Calculated properties

We ran RPBE//r²SCAN+rVV10 on the etch step (*Si)SiF3 + H(g) → *Si• + SiHF3(g) (H• breaking the last Si-Si back bond; once the site has reacted with 2 F2) on Si(111) covered by 1 ML F (one per top Si atom) (cell area 1.15 nm²) (remark: not checked against measurements; an adsorbed atom starts beneath the surface) and found that its pre-reaction adsorption energy, negative for a bound state is 0.05 eV, its reaction energy from the separated reactants to the separated products is -2.98 eV, its energy of reaction from the isolated reactants to the adsorbed products, without desorption is -2.74 eV and its E<sub>des</sub>(product) is -0.24 eV.